hydrogen-terminated silicon (100)-(2×1) with singly capped dimer atoms, modified by adding 0.8 × 10¹⁴ cm⁻² of HF, recoil ejection of SiHF from the surface, 1.18 nm² cell, 0 K, initial velocity along the outward normal given to the whole SiHF unit, which is anchored by 2 Si-Si bonds and whose Si sits 1.34 Å below the top atom
functional: r2SCAN+rVV10 on r2SCAN geometries
remark: the same calculation in r2SCAN missed its lab check on differences between elements' cohesive energies
frozen-geometry removal energy E$_{rem}$ of neutral SiHF: 4.67 eV